{"formula": "reaction H2O* + O* → 2 OH* on Ni/Si-terminated NiSi(010) (axes b < a < c)", "xc": "rev-vdW-DF2", "O-H bond length in the transition state (breaking bond) [angstrom]": 1.21, "forming H-O bond distance at the TS [angstrom]": 1.28, "transition-state imaginary-mode wavenumber with immobile slab atoms, sign dropped [cm⁻¹]": 828, "net QTAIM charge on the adsorbate in the transition state [e]": -1.65, "ZPE correction to the forward barrier [eV]": -0.07}
{"formula": "the reaction Me-amd* + H2O* → HMe-amd* + OH* on Ni(111)", "case": "HMe-amd: N,N'-dimethylacetamidine, Me-amd: N,N'-dimethylacetamidinate", "xc": "rev-vdW-DF2", "O-H bond length in the transition state (breaking bond) [angstrom]": 1.24, "forming N-H bond distance at the TS [angstrom]": 1.28, "transition-state imaginary-mode wavenumber with immobile slab atoms, sign dropped [cm⁻¹]": 960, "net QTAIM charge on the adsorbate in the transition state [e]": -0.70, "ZPE correction to the forward barrier [eV]": -0.11}
{"formula": "the reaction Ru(OH)* → RuO* + H* on Ru(10-11)", "xc": "rev-vdW-DF2", "remark": "a much lower path may exist", "O-H bond length in the transition state (breaking bond) [angstrom]": 1.24, "transition-state imaginary-mode wavenumber with immobile slab atoms, sign dropped [cm⁻¹]": 1241, "net QTAIM charge on the adsorbate in the transition state [e]": -0.50, "ZPE correction to the forward barrier [eV]": -0.17}
{"formula": "reaction H2O* + O* → 2 OH* on Mo(110) precovered with 10.7 O per nm²", "case": "1.12 nm² surface supercell", "xc": "rev-vdW-DF2", "remark": "the layer has a lower arrangement that the search missed", "O-H bond length in the transition state (breaking bond) [angstrom]": 1.25, "forming H-O bond distance at the TS [angstrom]": 1.21, "transition-state imaginary-mode wavenumber with immobile slab atoms, sign dropped [cm⁻¹]": 1146, "net QTAIM charge on the adsorbate in the transition state [e]": -1.04, "ZPE correction to the forward barrier [eV]": -0.11}
{"formula": "surface reaction CH3OH_ads → CH3O_ads + H_ads on Rh(111) with 6.0 × 10¹⁴ cm⁻² of preadsorbed Cl", "case": "1.01 nm² surface supercell", "xc": "rev-vdW-DF2", "O-H bond length in the transition state (breaking bond) [angstrom]": 1.53, "transition-state imaginary-mode wavenumber with immobile slab atoms, sign dropped [cm⁻¹]": 844, "net QTAIM charge on the adsorbate in the transition state [e]": -0.24, "ZPE correction to the forward barrier [eV]": -0.24}
{"formula": "reaction H2O* + I* → HI* + OH* on the Al/Rh-terminated RhAl(110) surface", "xc": "rev-vdW-DF2", "O-H bond length in the transition state (breaking bond) [angstrom]": 4.21, "forming H-I bond distance at the TS [angstrom]": 1.65, "transition-state imaginary-mode wavenumber with immobile slab atoms, sign dropped [cm⁻¹]": 97, "net QTAIM charge on the adsorbate in the transition state [e]": -0.64, "ZPE correction to the forward barrier [eV]": -0.13}
{"formula": "MoSi2(10-11) surface reaction Mo(OH)* → MoO* + H* (hexagonal crystal structure, Si-terminated slab)", "xc": "rev-vdW-DF2", "O-H bond length in the transition state (breaking bond) [angstrom]": 1.37, "transition-state imaginary-mode wavenumber with immobile slab atoms, sign dropped [cm⁻¹]": 1353, "net QTAIM charge on the adsorbate in the transition state [e]": -0.11, "ZPE correction to the forward barrier [eV]": -0.15}
{"formula": "the reaction COH* → CO* + H* on Al/Sc-terminated Al3Sc(111)", "xc": "rev-vdW-DF2", "O-H bond length in the transition state (breaking bond) [angstrom]": 1.29, "transition-state imaginary-mode wavenumber with immobile slab atoms, sign dropped [cm⁻¹]": 1443, "net QTAIM charge on the adsorbate in the transition state [e]": -1.95, "ZPE correction to the forward barrier [eV]": -0.18}
{"formula": "dissociation of adsorbed CH3CH2OH into adsorbed CH3CH2O and H on Cu(111)", "xc": "rev-vdW-DF2", "O-H bond length in the transition state (breaking bond) [angstrom]": 1.41, "transition-state imaginary-mode wavenumber with immobile slab atoms, sign dropped [cm⁻¹]": 1236, "net QTAIM charge on the adsorbate in the transition state [e]": -0.40, "ZPE correction to the forward barrier [eV]": -0.21}
{"formula": "the reaction COH* → CO* + H* on W(110)", "xc": "rev-vdW-DF2", "O-H bond length in the transition state (breaking bond) [angstrom]": 1.26, "transition-state imaginary-mode wavenumber with immobile slab atoms, sign dropped [cm⁻¹]": 1489, "net QTAIM charge on the adsorbate in the transition state [e]": -1.03, "ZPE correction to the forward barrier [eV]": -0.18}
{"formula": "splitting of chemisorbed H2O into adsorbed OH and a hydrogen adatom on Si-terminated WSi2(112) with the tetragonal structure", "xc": "rev-vdW-DF2", "O-H bond length in the transition state (breaking bond) [angstrom]": 1.27, "transition-state imaginary-mode wavenumber with immobile slab atoms, sign dropped [cm⁻¹]": 1232, "net QTAIM charge on the adsorbate in the transition state [e]": -0.45, "ZPE correction to the forward barrier [eV]": -0.16}
{"formula": "dissociation of adsorbed CHOH into adsorbed HCO and H on Co(0001)", "xc": "rev-vdW-DF2", "O-H bond length in the transition state (breaking bond) [angstrom]": 1.35, "transition-state imaginary-mode wavenumber with immobile slab atoms, sign dropped [cm⁻¹]": 1319, "net QTAIM charge on the adsorbate in the transition state [e]": -0.32, "ZPE correction to the forward barrier [eV]": -0.14}
{"formula": "COOH(ads) → CO2(ads) + H(ads) on Al-terminated γ-TiAl(110)", "xc": "rev-vdW-DF2", "O-H bond length in the transition state (breaking bond) [angstrom]": 1.26, "transition-state imaginary-mode wavenumber with immobile slab atoms, sign dropped [cm⁻¹]": 1373, "net QTAIM charge on the adsorbate in the transition state [e]": -2.56, "ZPE correction to the forward barrier [eV]": -0.19}
{"formula": "the reaction OH* → H* + O* on Al-terminated Al3Ti(110)", "xc": "rev-vdW-DF2", "O-H bond length in the transition state (breaking bond) [angstrom]": 1.34, "transition-state imaginary-mode wavenumber with immobile slab atoms, sign dropped [cm⁻¹]": 1394, "net QTAIM charge on the adsorbate in the transition state [e]": -1.50, "ZPE correction to the forward barrier [eV]": -0.18}
{"formula": "the reaction H2O* + Cl* → HCl* + OH* on Ni-terminated δ-Ni2Si(100) (axes b < a < c)", "xc": "rev-vdW-DF2", "O-H bond length in the transition state (breaking bond) [angstrom]": 1.40, "forming H-Cl bond distance at the TS [angstrom]": 1.46, "transition-state imaginary-mode wavenumber with immobile slab atoms, sign dropped [cm⁻¹]": 307, "net QTAIM charge on the adsorbate in the transition state [e]": -0.67, "ZPE correction to the forward barrier [eV]": -0.13}
{"formula": "decomposition of chemisorbed or physisorbed CH2OH to surface-bound HCHO and H on Al/Co-terminated CoAl(110)", "xc": "rev-vdW-DF2", "O-H bond length in the transition state (breaking bond) [angstrom]": 1.32, "transition-state imaginary-mode wavenumber with immobile slab atoms, sign dropped [cm⁻¹]": 1192, "net QTAIM charge on the adsorbate in the transition state [e]": -0.85, "ZPE correction to the forward barrier [eV]": -0.15}
{"formula": "decomposition of chemisorbed or physisorbed H2O to surface-bound OH and H on N/Ti-terminated TiN(100)", "xc": "rev-vdW-DF2", "O-H bond length in the transition state (breaking bond) [angstrom]": 1.31, "transition-state imaginary-mode wavenumber with immobile slab atoms, sign dropped [cm⁻¹]": 1033, "net QTAIM charge on the adsorbate in the transition state [e]": -0.15, "ZPE correction to the forward barrier [eV]": -0.13}
{"formula": "dissociation of adsorbed CCOH into adsorbed CCO and H on Ir(211)", "xc": "rev-vdW-DF2", "O-H bond length in the transition state (breaking bond) [angstrom]": 1.39, "transition-state imaginary-mode wavenumber with immobile slab atoms, sign dropped [cm⁻¹]": 1184, "net QTAIM charge on the adsorbate in the transition state [e]": -0.40, "ZPE correction to the forward barrier [eV]": -0.19}
{"formula": "the reaction CHOH* → HCO* + H* on Si-terminated TaSi2(10-12)", "xc": "rev-vdW-DF2", "remark": "the surface itself rearranges", "O-H bond length in the transition state (breaking bond) [angstrom]": 1.37, "transition-state imaginary-mode wavenumber with immobile slab atoms, sign dropped [cm⁻¹]": 1346, "net QTAIM charge on the adsorbate in the transition state [e]": -1.42, "ZPE correction to the forward barrier [eV]": -0.19}
{"formula": "the reaction H2O* + Cl* → HCl* + OH* on Al-terminated Al3Ta(110)", "xc": "rev-vdW-DF2", "O-H bond length in the transition state (breaking bond) [angstrom]": 1.40, "forming H-Cl bond distance at the TS [angstrom]": 1.46, "transition-state imaginary-mode wavenumber with immobile slab atoms, sign dropped [cm⁻¹]": 226, "net QTAIM charge on the adsorbate in the transition state [e]": -0.97, "ZPE correction to the forward barrier [eV]": -0.12}
{"formula": "the reaction OH* → H* + O* on Si-terminated PtSi(011) (axes b < a < c)", "xc": "rev-vdW-DF2", "O-H bond length in the transition state (breaking bond) [angstrom]": 1.67, "transition-state imaginary-mode wavenumber with immobile slab atoms, sign dropped [cm⁻¹]": 473, "net QTAIM charge on the adsorbate in the transition state [e]": -1.16, "ZPE correction to the forward barrier [eV]": -0.14}
{"formula": "decomposition of chemisorbed or physisorbed CHOH to surface-bound HCO and H on Al/Ni-terminated NiAl(110)", "xc": "rev-vdW-DF2", "O-H bond length in the transition state (breaking bond) [angstrom]": 1.35, "transition-state imaginary-mode wavenumber with immobile slab atoms, sign dropped [cm⁻¹]": 1203, "net QTAIM charge on the adsorbate in the transition state [e]": -1.28, "ZPE correction to the forward barrier [eV]": -0.19}
{"formula": "the reaction H2O* + F* → HF* + OH* on Al-terminated θ-CuAl2(001)", "xc": "rev-vdW-DF2", "O-H bond length in the transition state (breaking bond) [angstrom]": 2.31, "forming H-F bond distance at the TS [angstrom]": 0.94, "transition-state imaginary-mode wavenumber with immobile slab atoms, sign dropped [cm⁻¹]": 275, "net QTAIM charge on the adsorbate in the transition state [e]": -1.01, "ZPE correction to the forward barrier [eV]": -0.05}
{"formula": "MoO(NH)(OH)* dissociation to MoO2(NH)* and H* on the Mo/N termination of β-Mo2N(001)", "xc": "rev-vdW-DF2", "remark": "the program warned about an electronic state", "O-H bond length in the transition state (breaking bond) [angstrom]": 1.28, "transition-state imaginary-mode wavenumber with immobile slab atoms, sign dropped [cm⁻¹]": 1397, "net QTAIM charge on the adsorbate in the transition state [e]": -1.19, "ZPE correction to the forward barrier [eV]": -0.19}